Calculated properties

## a-InGaZnO₄ (low density, 4.75 g/cc), Ga atom (bonded to 4 O; 3.10 Å from the defect) at interstitial H (charge -1; as H on metal; nearest metals In at 1.9 Å, Zn at 1.9 Å, In at 2.3 Å, Ga at 3.1 Å and In at 3.3 Å)
DFT-r2SCAN results
remark: not checked against measurements; a learned potential made the glass; usually not the lowest form at this charge; includes a lasting rearrangement of the glass; without the cell's charged background, about 0.2 eV higher per unit of positive charge; with the core hole its sign may differ
initial-state chemical shift of the Ga 1s binding energy from its mean in the defect-free film: -0.76 eV
Ga 1s binding energy shift in the initial-state approximation, relative to the same atom without the defect: -0.06 eV

## amorphous phase of In-Ga-Zn-O with 1:1:2 cation stoichiometry, Ga atom (bonded to 4 O; 2.63 Å from the defect) at an O vacancy (charge +2; the missing O was bonded to 1 In, 1 Ga and 2 Zn; nearest metals Zn at 2.4 Å, Zn at 2.4 Å, Ga at 2.6 Å, Zn at 3.3 Å and Ga at 3.4 Å)
DFT-r2SCAN results
remark: not checked against measurements; a learned potential made the glass; includes a lasting rearrangement of the glass; without the cell's charged background, about 0.2 eV higher per unit of positive charge; with the core hole its sign may differ
initial-state chemical shift of the Ga 1s binding energy from its mean in the defect-free film: 0.04 eV
Ga 1s binding energy shift in the initial-state approximation, relative to the same atom without the defect: -0.33 eV

## indium gallium oxide (amorphous, 1 In per 5 Ga), Ga atom (bonded to 4 O; 3.58 Å from the defect) at an O vacancy holding one H (charge -1; as H on metal; the missing O was bonded to 3 Ga; nearest metals Ga at 2.1 Å, Ga at 2.2 Å, Ga at 2.3 Å, Ga at 3.1 Å and Ga at 3.7 Å)
DFT-r2SCAN results
remark: not checked against measurements; a learned potential made the glass; metals trap two of the electrons, and in HSE06 such forms are almost never as stable as charge +1; includes a lasting rearrangement of the glass; without the cell's charged background, about 0.2 eV higher per unit of positive charge; with the core hole its sign may differ
initial-state chemical shift of the Ga 1s binding energy from its mean in the defect-free film: 0.03 eV
Ga 1s binding energy shift in the initial-state approximation, relative to the same atom without the defect: 0.10 eV

## amorphous phase of In-Ga-Zn-O with 1:2:1 cation stoichiometry, Ga atom (bonded to 4 O; 3.02 Å from the defect) at interstitial H (charge -1; as H on metal; nearest metals Ga at 1.7 Å, Zn at 1.7 Å, Ga at 2.5 Å, Zn at 2.7 Å and Ga at 3.0 Å)
DFT-r2SCAN results
remark: not checked against measurements; a learned potential made the glass; usually not the lowest form at this charge; includes a lasting rearrangement of the glass; without the cell's charged background, about 0.2 eV higher per unit of positive charge; with the core hole its sign may differ
initial-state chemical shift of the Ga 1s binding energy from its mean in the defect-free film: 0.09 eV
Ga 1s binding energy shift in the initial-state approximation, relative to the same atom without the defect: 0.27 eV

## amorphous form of Ga₂O₃, Ga atom (neighbours O at 1.83, 1.87 and 1.91 Å; H at 1.54 Å; nearest metal Ga at 3.10 Å; 1.54 Å from the defect) at interstitial H (charge -1; as H on metal; nearest metals Ga at 1.5 Å, Ga at 1.9 Å, Ga at 2.9 Å, Ga at 3.2 Å and Ga at 3.3 Å)
DFT-r2SCAN results
remark: not checked against measurements; a learned potential made the glass; usually not the lowest form at this charge; without the cell's charged background, about 0.2 eV higher per unit of positive charge; with the core hole its sign may differ
initial-state chemical shift of the Ga 1s binding energy from its mean in the defect-free film: -0.01 eV
Ga 1s binding energy shift in the initial-state approximation, relative to the same atom without the defect: -0.11 eV

## amorphous phase of In-Ga-Zn-O with 1:1:4 cation stoichiometry, Ga atom (bonded to 4 O; 3.57 Å from the defect) at an O vacancy holding one H (charge +1; as H on metal; the missing O was bonded to 1 In, 1 Ga and 2 Zn; nearest metals Ga at 1.9 Å, Zn at 2.0 Å, In at 2.5 Å, Zn at 2.6 Å and Zn at 3.3 Å)
DFT-r2SCAN results
remark: not checked against measurements; a learned potential made the glass; without the cell's charged background, about 0.2 eV higher per unit of positive charge; with the core hole its sign may differ
initial-state chemical shift of the Ga 1s binding energy from its mean in the defect-free film: 0.55 eV
Ga 1s binding energy shift in the initial-state approximation, relative to the same atom without the defect: 0.07 eV

## gallium zinc oxide (amorphous, 2 Ga per 1 Zn), Ga atom (bonded to 5 O; 2.89 Å from the defect) at interstitial H (charge -1; as H on metal; nearest metals Ga at 1.6 Å, Ga at 2.1 Å, Ga at 2.9 Å, Zn at 3.1 Å and Zn at 3.2 Å)
DFT-r2SCAN results
remark: not checked against measurements; a learned potential made the glass; usually not the lowest form at this charge; includes a lasting rearrangement of the glass; without the cell's charged background, about 0.2 eV higher per unit of positive charge; with the core hole its sign may differ
initial-state chemical shift of the Ga 1s binding energy from its mean in the defect-free film: -0.11 eV
Ga 1s binding energy shift in the initial-state approximation, relative to the same atom without the defect: 0.09 eV

## gallium zinc oxide (amorphous, 1 Ga per 1 Zn), Ga atom (bonded to 4 O; 3.29 Å from the defect) at an O vacancy holding one H (charge -1; as H on metal; the missing O was bonded to 1 Ga and 3 Zn; nearest metals Ga at 1.5 Å, Zn at 1.7 Å, Zn at 1.8 Å, Zn at 2.0 Å and Ga at 3.3 Å)
DFT-r2SCAN results
remark: not checked against measurements; a learned potential made the glass; metals trap two of the electrons, and in HSE06 such forms are almost never as stable as charge +1; without the cell's charged background, about 0.2 eV higher per unit of positive charge; with the core hole its sign may differ
initial-state chemical shift of the Ga 1s binding energy from its mean in the defect-free film: -0.11 eV
Ga 1s binding energy shift in the initial-state approximation, relative to the same atom without the defect: 0.20 eV

## gallium zinc oxide (amorphous, 5 Ga per 1 Zn), Ga atom (bonded to 5 O; 3.90 Å from the defect) at an O vacancy holding one H (charge +1; as H on metal; the missing O was bonded to 2 Ga and 2 Zn; nearest metals Ga at 1.9 Å, Zn at 2.0 Å, Zn at 2.3 Å, Ga at 2.4 Å and Ga at 3.2 Å)
DFT-r2SCAN results
remark: not checked against measurements; a learned potential made the glass; without the cell's charged background, about 0.2 eV higher per unit of positive charge; with the core hole its sign may differ
initial-state chemical shift of the Ga 1s binding energy from its mean in the defect-free film: -0.30 eV
Ga 1s binding energy shift in the initial-state approximation, relative to the same atom without the defect: 0.10 eV

## amorphous phase of In-Ga-Zn-O with 2:1:1 cation stoichiometry, Ga atom (bonded to 4 O; 3.85 Å from the defect) at an O vacancy (charge 0; the missing O was bonded to 3 In and 1 Zn; nearest metals In at 1.8 Å, In at 2.0 Å, Zn at 2.1 Å, In at 2.6 Å and Ga at 3.3 Å)
DFT-r2SCAN results
remark: not checked against measurements; a learned potential made the glass; with the core hole its sign may differ
initial-state chemical shift of the Ga 1s binding energy from its mean in the defect-free film: -0.11 eV
Ga 1s binding energy shift in the initial-state approximation, relative to the same atom without the defect: 0.00 eV

## amorphous phase of In-Ga-Zn-O with 1:3:2 cation stoichiometry, Ga atom (bonded to 4 O; 3.67 Å from the defect) at an O vacancy (charge +2; the missing O was bonded to 3 Ga; nearest metals Ga at 2.3 Å, Ga at 2.6 Å, Ga at 2.8 Å, Ga at 2.8 Å and Zn at 2.9 Å)
DFT-r2SCAN results
remark: not checked against measurements; a learned potential made the glass; without the cell's charged background, about 0.2 eV higher per unit of positive charge; with the core hole its sign may differ
initial-state chemical shift of the Ga 1s binding energy from its mean in the defect-free film: 0.30 eV
Ga 1s binding energy shift in the initial-state approximation, relative to the same atom without the defect: 0.19 eV

## amorphous phase of In-Ga-Zn-O with 1:3:6 cation stoichiometry, Ga atom (bonded to 4 O; 3.67 Å from the defect) at an O vacancy (charge +2; the missing O was bonded to 1 Ga and 3 Zn; nearest metals Zn at 2.1 Å, Zn at 2.4 Å, Ga at 2.5 Å, Ga at 2.9 Å and Zn at 3.2 Å)
DFT-r2SCAN results
remark: not checked against measurements; a learned potential made the glass; the structure isn't a minimum in HSE06; includes a lasting rearrangement of the glass; without the cell's charged background, about 0.2 eV higher per unit of positive charge; with the core hole its sign may differ
initial-state chemical shift of the Ga 1s binding energy from its mean in the defect-free film: -0.43 eV
Ga 1s binding energy shift in the initial-state approximation, relative to the same atom without the defect: -0.21 eV